Simulation summary

InGaN2 in Pmn21, uniaxial strain ε = -1% along [010] | MACE-MPA-0 (machine-learned potential) | strain energy per atom: 0.793 meV/atom | σ (uniaxial, tension positive): -1.829 GPa
wurtzite CdS in P63mc, -1.2% uniaxial strain along [0001] | Stillinger-Weber (force field) | strain energy per atom: 1.248 meV/atom | σ (uniaxial, tension positive): -1.341 GPa
ScAlIn2N4 in P2/m, +2% biaxial strain in the (001) plane, other dimensions held | PET-OMAD-S (machine-learned potential) | strain energy per atom: 12.83 meV/atom | direction-averaged in-plane stress σ_ip (positive for tension): 8.726 GPa
MoS2 (molybdenum disulfide), nanosheet, in-plane uniaxial ε = +0.5%, ⊥ shortest lattice translation | SevenNet-l3i5 (machine-learned potential) | strain energy per atom: 0.207 meV/atom | uniaxial stress (tension positive): 0.459 N/m
ZrTiN2I2 in Pmm2, -1.6% uniaxial strain along [100] | optB88-vdW | strain energy per atom: 2.773 meV/atom | σ (uniaxial, tension positive): -2.408 GPa
TaWMoN3 in R3, +4.5% biaxial strain in the (0001) plane, other dimensions held | PET-MAD-S 1.6 (machine-learned potential) | strain energy per atom: 82.90 meV/atom | direction-averaged in-plane stress σ_ip (positive for tension): 27.09 GPa
RuNbO4 in Cmmm, +2.4% [010] uniaxial strain, lateral dimensions fixed | MACE-MPA-0 (machine-learned potential) | strain energy per atom: 6.084 meV/atom | σ (uniaxial, tension positive): 6.928 GPa
Fe3CoPt4 in C2/m, +1% uniaxial strain along [001], other dimensions held | EAM (force field) | strain energy per atom: 1.247 meV/atom | σ (uniaxial, tension positive): 3.091 GPa
Nb2W2S7Se in P3m1, +3% [1-100] uniaxial strain, lateral dimensions fixed | PBE+D3(BJ) | strain energy per atom: 9.628 meV/atom | σ (uniaxial, tension positive): 5.764 GPa
CoVO4 in Cmmm, +2% equibiaxial strain in (100), other strain components zero | PBE (remark: doubtful) | strain energy per atom: 12.48 meV/atom
ZrV2H4 in I41/a, under biaxial strain of +3.6% in the (110) plane | MACE-MPA-0 (machine-learned potential) | strain energy per atom: 17.48 meV/atom | direction-averaged in-plane stress σ_ip (positive for tension): 8.815 GPa
tetragonal PbTiO3 in P4mm, -2% biaxial strain in the (001) plane | PET-OMat-S (machine-learned potential) | strain energy per atom: 6.048 meV/atom | direction-averaged in-plane stress σ_ip (positive for tension): -3.523 GPa
Na2Ag3Cl5 in C2/m, -2% biaxial strain in the (100) plane | PBEsol | strain energy per atom: 2.402 meV/atom | direction-averaged in-plane stress σ_ip (positive for tension): -0.922 GPa
delta-Pd2Al3, under biaxial strain of +3% in the (11-20) plane | PBEsol (remark: doubtful) | strain energy per atom: 20.46 meV/atom
Ba4InNbO8 in C2/m, +3% equibiaxial strain in (100), other strain components zero | r2SCAN | strain energy per atom: 20.21 meV/atom | direction-averaged in-plane stress σ_ip (positive for tension): 6.334 GPa
YAgO2 in P63/mmc, under biaxial strain of +2.4% in the (0001) plane | PBE | strain energy per atom: 9.956 meV/atom | direction-averaged in-plane stress σ_ip (positive for tension): 4.003 GPa
In4SeS3 in P-3m1, under biaxial strain of +1% in the (0001) plane | PET-OMAD-S+D3(BJ) (machine-learned potential) | strain energy per atom: 1.429 meV/atom | direction-averaged in-plane stress σ_ip (positive for tension): 0.881 GPa
HfNbSe4, sheet, +1% uniaxial strain in its plane, at right angles to a shortest lattice vector, other dimensions held | PBEsol | strain energy per atom: 0.615 meV/atom | uniaxial stress (tension positive): 0.695 N/m
Nb2V2CN3 in Imm2, uniaxial strain ε = -1.5% along [001] | PET-MAD-S 1.6 (machine-learned potential) | strain energy per atom: 3.858 meV/atom | σ (uniaxial, tension positive): -8.135 GPa
GeSi3C4 in P3m1, under biaxial strain of +1.5% in the (0001) plane | GFN1-xTB (tight binding) | strain energy per atom: 7.337 meV/atom | direction-averaged in-plane stress σ_ip (positive for tension): 6.633 GPa
TiSn2SSe5 in P3m1, +3% [11-20] uniaxial strain, lateral dimensions fixed | LDA | strain energy per atom: 7.365 meV/atom | σ (uniaxial, tension positive): 3.383 GPa
Ta2ZnSn in Pmmm, +1.6% biaxial strain in the (001) plane, other dimensions held | PET-OMAD-S (machine-learned potential) | strain energy per atom: 10.25 meV/atom | direction-averaged in-plane stress σ_ip (positive for tension): 5.730 GPa
WMoSe4, nanosheet, under an in-plane biaxial strain of +2% | MACE-MPA-0 (machine-learned potential) | strain energy per atom: 11.54 meV/atom | average in-plane stress (tensile positive): 2.730 N/m
Ga4SnO8 in C2/m, under biaxial strain of +4.5% in the (100) plane | GFN1-xTB (tight binding) | strain energy per atom: 31.97 meV/atom | direction-averaged in-plane stress σ_ip (positive for tension): 9.355 GPa